DFT results

crystal & symmetry & theory & calculated electronic band gap [eV] \\
\hline
C$_2$CaCoOs & I$\bar{4}$m2 & HISS & 0.00 \\
AuCoLa$_2$Mg & P4/mmm & hybrid DFT (HSE06) & 0.00 \\